First-principles data

PBEsol run on polar orthorhombic (Pca21) HfO₂ with Ba on 3.12% of the cation sites and compensating vacancies on 1.56% of the O sites, (111) film, 0% biaxial strain, Hf₃₁BaO₆₃ SQS cell, single domain, axis 1 = long axis, axis 3 ∥ P (fluorite reference) (remark: not checked against measurements) finished: piezoelectric stress constant e33 = -1.37 C m⁻², piezoelectric stress constant e31 = -1.55 C m⁻², piezoelectric stress constant e32 = -1.56 C m⁻², piezoelectric stress constant e15 = -0.25 C m⁻², piezoelectric stress constant e24 = 0.59 C m⁻²